DFT results

[DFT-PBEsol] AuAl2 [Fm-3m], randomly placed Al vacancies, 5.8 per 100 lattice sites, or 9% of the Al sites: typical dNN(Au–Au) = 4.17 Å, typical nearest-neighbor distance from Au to Al = 2.57 Å, typical dNN(Al–Al) = 2.95 Å